First-principles data

DD-r2SCAN run on zinc-blende GaAs (F-43m), interstitial Rh, net spin 2 μB at charge +1 and 1 μB at charge 0 (remark: such values missed their lab check) finished: photoluminescence linewidth at 0 K for recombination of a conduction-band electron with the defect in charge state +1 = 0.08 eV, emission FWHM at 0 K for hole capture in charge state 0 = 0.13 eV
rev-vdW-DF2 run on splitting of adsorbed MoO2Cl2 into adsorbed MoOCl2 and one oxygen adatom on Si-terminated Mo3Si(110) with silicon predeposited at an areal density of 8.9 atoms/nm², supercell area of 1.35 nm² finished: dTS(Mo-O), breaking bond = 3.50 angstrom, TS imaginary mode frequency with a frozen slab (absolute value) = 17 cm⁻¹, net Bader charge of the adsorbate at the transition state = -2.61 e, change in forward activation energy on including zero-point energy = -0.01 eV
optB88-vdW//rev-vdW-DF2 run on step HCl* → Cl* + H* on the Si-terminated IrSi(011) surface, axes b < a < c, with a F precoverage of 12.7 nm⁻², supercell area of 1.57 nm² (remark: the same calculation in rev-vdW-DF2 missed its lab check on clean surfaces' barriers; the surface itself rearranges; the layer rearranges into a lower form than its reference; the layer has a lower arrangement that the search missed; counts from the reactant's rearranged layer; the search may have missed a lower arrangement of the layer; may include a further rebuilding of the surface; the layer is metastable; only an estimate, as no saddle converged) finished: energy barrier for the surface reaction from the adsorbed initial state = 0.18 eV
LAK on r2SCAN geometries run on amorphous 3:2:1 indium-gallium-zinc oxide, O atom (bonded to 3 In and 1 Zn; 3.64 Å from the defect) at an O vacancy with one H 2.8 Å away (charge -1; as H on metal; the missing O was bonded to 4 In; the metals nearest to the vacant site are In at 1.7 Å, In at 2.0 Å, In at 2.2 Å, In at 2.4 Å and Ga at 3.4 Å) (remark: such values missed their lab check; a learned potential made the glass; it may ionize in a larger cell; metals trap two of the electrons, and in HSE06 such forms are almost never as stable as charge +1) finished: ¹⁷O quadrupole coupling constant (C_Q) = 3.01 MHz
DFT (r2SCAN) run on amorphous 2:3:1 indium-gallium-zinc oxide, In atom (bonded to 6 O; 3.93 Å from the defect) at an O vacancy holding one H (charge +1; as H on metal; the missing O was bonded to 2 In, 1 Ga and 1 Zn; nearest metals Ga at 2.1 Å, In at 2.2 Å, Zn at 2.3 Å, In at 2.9 Å and Ga at 3.5 Å) (remark: not checked against measurements; a learned potential made the glass; without the cell's charged background, about 0.2 eV higher per unit of positive charge; with the core hole its sign may differ) finished: initial-state In 1s binding energy relative to the average for indium in the defect-free film = 0.15 eV, initial-state contribution to the In 1s binding energy shift, referenced to the same atom with no defect present = 0.07 eV
rev-vdW-DF2 on r2SCAN+rVV10 geometries run on amorphous phase of Hf2Si2O5N2, reaction Si-N + H2 → Si-H + H-N of one molecule with one Si-N bond, one representative 1.69 Å bond, attacked Si coordinated by 2 O and 2 N, leaving N by 3 Si at 120° and 151° to that bond (remark: not checked against measurements; a learned potential made the glass; the search is unsure in glasses with a metal) finished: energy of the molecular precursor state relative to the gas-phase molecule plus the empty glass = -0.25 eV
rev-vdW-DF2//r2SCAN+rVV10 run on Cl-covered ZrN(100) at a coverage of 7.2 Cl atoms/nm², starting from the clean surface, removal of one surface atom as ZrCl(g), 0.84 nm² supercell (remark: not checked against measurements; an upper bound) finished: lowest-energy removal cost among the sites examined, any ligands taken off the surface = 8.28 eV
PBE0-D3(BJ)//ωB97X-D3(BJ) run on reaction of RhCl2I with HI to form RhClI2 and HCl in the gas phase (remark: the same calculation in ωB97M-V missed its lab check on transition metals' reaction enthalpies; a ground state's spin is unsure) finished: 298 K reaction enthalpy = -35.4 kJ/mol
DD-r2SCAN run on α-quartz silicon dioxide (P3221), B-for-Si substitution complexed with a Ge-for-Si substitution, N↑ − N↓ equivalent to 1 μB at q = -2 and 0 μB at q = -3, higher-lying local minimum at q = -2 (remark: it has rearranged away from the named sites; one charge is never the lowest (negative U); the pair isn't bound at some charges; an unsure charge correction; such values missed their lab check) finished: photoluminescence linewidth at 0 K for recombination of a conduction-band electron with the defect in charge state -2 = 0.71 eV, emission FWHM at 0 K for hole capture in charge state -3 = 0.66 eV
HSE06 on r2SCAN geometries run on amorphous In-Ga-O with In:Ga = 1:2, hydroxyl's O at interstitial H (charge +1) (remark: such values missed their lab check; a learned potential made the glass; some sites aren't minima in HSE06; some sites include a lasting rearrangement of the glass) finished: average absolute ¹⁷O quadrupole coupling constant C_Q for 32 sites = 5.78 MHz, ¹⁷O C_Q magnitude (min of 32 sites) = 2.97 MHz, upper end of the range of ¹⁷O C_Q magnitudes across 32 sites = 8.44 MHz, standard deviation (1σ) of the magnitude of the ¹⁷O quadrupolar coupling constant C_Q over 32 sites = 1.33 MHz, mean abs(C_Q) of ¹⁷O over 7 sites coordinated by 2 Ga = 6.57 MHz, mean magnitude of the ¹⁷O quadrupolar coupling constant C_Q over the 7 sites coordinated by 2 In and 1 Ga = 4.33 MHz
RPBE-D3//r2SCAN+rVV10 run on Cl2 adsorbed on the clean β-Si3N4(0001) surface, coverage 0.67 per nm², reacted: split into 2 × Cl (on Si), 1 Cl-Cl bond opened (remark: not checked against measurements; the surface is metastable, as it has a lower form; other products may be lower) finished: reactive adsorption energy from the gas (negative if exothermic) = -3.65 eV
DFT (PBEsol) run on wurtzite BeO (P63mc), Ag migration by the interstitial mechanism, path: the lowest for long-range travel within one plane, charge 0 (remark: not checked against measurements) finished: migration barrier = 1.42 eV
rev-vdW-DF2 with HSE06 band edges run on hawleyite (cadmium(II) sulfide), Li interstitial defect, using elemental reference phases for the atomic chemical potentials (remark: a lower state may be missing; not checked against measurements) finished: defect formation energy E^f for a mid-gap Fermi level = -1.73 eV, stable charge state q at midgap EF = 1 e
HSE06 on r2SCAN geometries run on amorphous Ga-Zn-O with Ga:Zn = 5:1, H atom (neighbours Ga at 1.62 Å (which has 3 O), Zn at 1.79 Å (3 O); nearest O at 2.58 and 2.61 Å) at an O vacancy with one H 2.2 Å away (charge 0; as H on metal; the missing O was bonded to 2 Ga and 1 Zn; the metals nearest to the vacant site are Ga at 1.8 Å, Ga at 2.0 Å, Zn at 2.4 Å, Ga at 3.1 Å and Ga at 3.1 Å) (remark: not checked against measurements; a learned potential made the glass; this form is never the stable one in HSE06) finished: one-third of the trace of the ¹H hyperfine tensor = 5.1 MHz, smallest-magnitude principal value of the ¹H hyperfine tensor = 2.8 MHz, ¹H hyperfine interaction along the principal axis of second-strongest coupling = 3.5 MHz, ¹H hyperfine coupling tensor principal component (largest in magnitude) = 9.1 MHz
DFT (r2SCAN) run on amorphous Ga-Zn-O with Ga:Zn = 1:1, O atom (bonded to 1 Ga and 3 Zn; 2.95 Å from the defect) at an O vacancy holding one H (charge +1; as H on metal; the missing O was bonded to 2 Ga and 1 Zn; nearest metals Zn at 1.9 Å, Ga at 2.0 Å, Ga at 3.1 Å, Zn at 3.3 Å and Zn at 3.5 Å) (remark: not checked against measurements; a learned potential made the glass; without the cell's charged background, about 0.2 eV higher per unit of positive charge; with the core hole its sign may differ) finished: initial-state O 1s binding energy relative to the average for oxygen in the defect-free film = 0.67 eV, initial-state contribution to the O 1s binding energy shift, referenced to the same atom with no defect present = 0.02 eV
PBEsol on HSE06 geometries run on Al2O3 on As-terminated In0.5Ga0.5As(001), O vacancy (charge 0; 1.0 Å into the amorphous Al2O3 from the interface; nearest its centre are As at 1.1 Å, Al at 1.8 Å and Al at 2.1 Å) in a stack (remark: atoms' shifts narrowly missed their lab check; one small model of the interface; the alloy is an ordered stand-in; includes a wider rearrangement of the stack) finished: initial-state Al 2p XPS shift produced by the defect at a single atomic site 3.6 Å from its center = -0.15 eV, initial-state O 1s XPS shift produced by the defect at a single atomic site 3.9 Å from its center = 0.13 eV, initial-state As 3d XPS shift produced by the defect at a single atomic site 3.9 Å from its center = -0.26 eV, initial-state O 1s XPS shift produced by the defect at a single atomic site 4.0 Å from its center = -0.08 eV, initial-state Al 2p XPS shift produced by the defect at a single atomic site 4.1 Å from its center = -0.08 eV
r2SCAN+rVV10//rev-vdW-DF2 run on reaction Ir(MeCp)(cod)* → Ir(MeCp)* + cod* on Ir(111) precovered with 7.4 O per nm², 1.61 nm² cell, cod: 1,5-cyclooctadiene (remark: the same calculation in rev-vdW-DF2 missed its lab check on clean surfaces' barriers; DFT didn't follow the whole path; it binds differently on the clean surface; the clean surface's value is doubtful) finished: ΔΔE_TS (covered − clean, each vs. gas phase) = 0.36 eV
ωB97X-D3(BJ) run on gas-phase protolysis Sc(Me-amd)3 + N2H4 → Sc(Me-amd)2(NH2NH) + HMe-amd, HMe-amd: N,N'-dimethylacetamidine, Me-amd: N,N'-dimethylacetamidinate finished: r(Sc–N) for the bond formed in the first product = 2.00 angstrom, Mayer bond order (MBO) of the newly formed Sc–N bond in the first product = 1.03, net atomic charge of Sc in the first product by Hirshfeld partitioning = 0.52 e, H-N bond length in the second product (bond formed by the reaction) = 1.00 angstrom, Mayer bond index for the H-N bond formed in the second product = 0.97
DD-PBE0 on HSE06 geometries run on GaP (gallium(III) phosphide), S-for-P substitution complexed with a Ga monovacancy, charge 0, spin 1, about C3v symmetry, nucleus: P with 3 Ga at 2.34 to 2.36 Å, with the most spin, mean of 3 alike finished: net unpaired spin inside the atomic Voronoi polyhedron = 0.425 electrons
optB88-vdW//rev-vdW-DF2 run on reaction of adsorbed Hf(CH3O) with adsorbed H to give adsorbed Hf and adsorbed CH3OH on the Hf/N-terminated (100) surface of HfN (remark: the same calculation in rev-vdW-DF2 missed its lab check; the saddle is only one stage's, and another may be higher; DFT didn't follow the whole path) finished: activation energy Ea (reference: reactants adsorbed separately) = 2.71 eV
optB88-vdW on rev-vdW-DF2 geometries run on bare Rh(111) surface, ordered monolayer of the thiol C12H10S (R-SH → RS* + ½ H2, R = biphenyl-4-yl), molecules packed at 3.22 per nm², 1 to a cell (remark: not checked against measurements; noisy by about 0.05 eV) finished: φ (uncoated substrate) = 5.46 eV
rev-vdW-DF2 run on the reaction SiICH3* → CH3* + SiI* on Si/Ti-terminated C54-TiSi2(131) (axes a < b < c) (remark: not checked against measurements) finished: reaction energy for separately adsorbed reactants and products = -0.32 eV
RPBE run on Cl impurity at the Sigma 3 (112) symmetric tilt boundary about [1-10] in bcc W, 0.74 nm² per solute atom (remark: the same calculation in r2SCAN missed its lab check) finished: ΔE_seg for the most stable segregation site, bulk W substitutional reference (negative = attractive) = -0.76 eV
DFT (r2SCAN) run on S diffusion along the coincidence interface of Ru(0001) with Si-terminated 3C-SiC(111), matched at 4:3 surface cells, rotated by 30°, SiC strained by 1.4% and 1.4% (remark: this method missed its lab check; an idealized interface) finished: segregation energy referenced to the solute's lowest-energy site in bulk Ru (negative values favor segregation) = -1.42 eV
r2SCAN+rVV10 run on dimerized Si0.5Ge0.5(100)-(2×1) with all dimer atoms singly capped by hydrogen, etch step (*Ge)2(*SiH)Ge• + HCl(g) → (*Ge)2(*SiH)GeCl + H(g) (the dangling bond taking Cl from HCl), cell area 1.22 nm² (remark: not checked against measurements; one random arrangement of the alloy) finished: energy change on adsorption of the intact reactant (negative if bound) = -0.23 eV, energy of reaction for infinitely separated reactants and products = 0.78 eV, final-state energy relative to the separated reactants (products still adsorbed) = 0.75 eV, desorption energy of the gas-phase product = 0.03 eV
PBEsol on rescaled r2SCAN geometries run on Ag (Fm-3m), free-standing 1.19 nm thick (111) film, 5 atomic layers, with 6.9 O atoms/nm² adsorbed in an ordered layer on the top face finished: electronic density of states D(EF) per atom of the conducting material = 0.398 states/(eV atom)
PBE0-D3(BJ) on r2SCAN+rVV10 geometries run on amorphous phase of Si4O5N2, reaction Si-N + HCl → Si-Cl + H-N of one molecule with one Si-N bond, one representative 1.71 Å bond, attacked Si coordinated by 1 O and 3 N, leaving N by 3 Si at 113° and 119° to that bond (remark: the same calculation in r2SCAN+rVV10 missed its lab check on reaction energies; a learned potential made the glass; the attacked bond doesn't fully break) finished: energy of the product minus that of the free molecule plus the empty glass = 1.09 eV
r2SCAN with HSE06 band edges run on cubic perovskite strontium titanium oxide, Se-for-O substitution (remark: the host's gap is unsure) finished: (+4/+2) charge transition level above the VBM = 1.34 eV, (+4/+2) charge transition level below the CBM = 1.99 eV, (+2/0) charge transition level above the VBM = 1.54 eV, (+2/0) charge transition level below the CBM = 1.79 eV
binary-encounter-Bethe (BEB) theory on G0W0 levels//ωB97X-D3(BJ) run on gaseous Ti(tBu)(OMe)3, name: (tert-butyl)trimethoxotitanium (remark: not checked against measurements) finished: maximum total ionisation cross section by electron impact = 31.2 Å², electron impact energy at maximum σ_ion = 77 eV
r2SCAN+rVV10 run on polar orthorhombic (Pca21) Hf0.5Zr0.5O2 with Sc on 3.12% of the cation sites and H on 1.56% of the anion sites, stress-free, one quasi-random Zr16Hf15ScO63H cell, uniform polarization reversal with oxygen crossing the cation planes, through Pbcm finished: mean anion displacement relative to the cations = 0.698 angstrom, anion effective charge Z_eff averaged over its displacement = -2.00 e
DFT (PBEsol) run on CoSi2 (cobalt disilicide) (Fm-3m), Cr interstitial defect complexed with a Co monovacancy, in a hole beside the vacant site (remark: not checked against measurements; it's magnetic in only some functionals) finished: formation energy relative to that of Cr on Co's site = -1.00 eV, formation energy above that of the most favorable Cr site, at the Co-rich extreme where the formation energy of a native defect falls to zero = 1.25 eV, formation energy above that of the most favorable Cr site, at the Si-rich extreme where the formation energy of a native defect falls to zero = 0.40 eV, defect formation energy relative to the lowest-energy Cr site, with chemical potentials halfway between their extremes = 0.82 eV
RPBE ΔSCF on r2SCAN+rVV10 geometries run on clean Co(0001) surface, surface Co atom (bonded to 9 Co, and to 2 C of the adsorbate; 0.2 Å above the adsorbate-free surface's top heavy atom) beside the adsorbed product of the step ZnEt2 → ZnEt* + Et*, surface coverage 1.19 nm⁻² (remark: its lab check passed, but had no case like this; the product may have lower forms; about the mean of a spin-split line) finished: binding energy offset of the cobalt 2p3/2 photoemission peak from the substrate's own peak = -0.12 eV